Simulation summary

* TiN(100) with each replaced N exchanged for 2 O, 5.6 per nm², starting from the bare surface, recoil ejection of TiO from the surface, kick along the outward normal to the group TiO as a whole with ligands that it shared with its neighbours, which has 1 Ti-N, 3 Ti-O and 1 O-Ti bonds to the surface and whose Ti is outermost, 0.71 nm² cell at 0 K, one trajectory after a recoil of 13.4 eV: r²SCAN molecular dynamics magnetisation integrated within the TiO group's atomic spheres at t = 8.54 fs 0.00 Bohr magnetons, magnetisation integrated within the TiO group's atomic spheres at t = 18.08 fs 0.58 Bohr magnetons, magnetisation integrated within the TiO group's atomic spheres at t = 28.88 fs 0.77 Bohr magnetons, magnetisation integrated within the TiO group's atomic spheres at t = 39.78 fs 0.92 Bohr magnetons, magnetisation integrated within the TiO group's atomic spheres at t = 53.32 fs 0.90 Bohr magnetons, magnetisation integrated within the TiO group's atomic spheres at t = 69.94 fs 1.01 Bohr magnetons